Computed values

[r2SCAN with HSE06 band edges] o-HfO2 [Pca21], interstitial aluminum atom (Al_i), Δμ_i = 0 for all elements, relative to the elemental phases (remark: a lower state may be missing; not checked against measurements): formation energy with Fermi level in mid gap = 0.69 eV, most stable charge with Fermi level in mid gap = 3 e